DFT results

barium molybdate (Ia-3d) was studied in r2SCAN+U+rVV10, where its shear elastic modulus equals 16 GPa and its E equals 42 GPa. Within DFT-r2SCAN, Cu3SSe2 (Cmcm) is found to have a shear elastic modulus of 24 GPa and an E of 64 GPa. Within DFT-r2SCAN, CuInPb2 (Cmcm) is found to have a shear elastic modulus of 13 GPa and an E of 36 GPa. Within DFT-PBEsol, Li13Zn11N12 (P1) is found to have a shear elastic modulus of 88 GPa and an E of 213 GPa. Cd2Te3Zn (Cc) was studied in r2SCAN+rVV10, where its shear elastic modulus equals 17 GPa and its E equals 45 GPa. Ba3In2Sn2Br2 (P63/mmc) was studied in r2SCAN+rVV10, where its shear elastic modulus equals 18 GPa and its E equals 45 GPa. Cd14SnSe16 (Cm) was studied in r2SCAN+rVV10, where its shear elastic modulus equals 14 GPa and its E equals 38 GPa. O6RbTi2Y (P4/mmm) was studied in DFT-r2SCAN, where its shear elastic modulus equals 41 GPa and its E equals 107 GPa. Within DFT-PBEsol, B4Hf3Sn2 (P-6m2) is found to have a shear elastic modulus of 116 GPa and an E of 278 GPa. Within DFT-r2SCAN, AlO3Ti (R-3) is found to have a shear elastic modulus of 124 GPa and an E of 318 GPa. Within DFT-r2SCAN, LuScAl (P4mm) is found to have a shear elastic modulus of 41 GPa and an E of 102 GPa. Within DFT-r2SCAN, Hf5O9S (P21/c) is found to have a shear elastic modulus of 92 GPa and an E of 238 GPa.